Simulation summary

SCAN+rVV10 gives TaTiHf4Si4 [P4/m, tetragonal] a density of states within about 0.4 eV of the Fermi level of 0.582 states/eV per atom.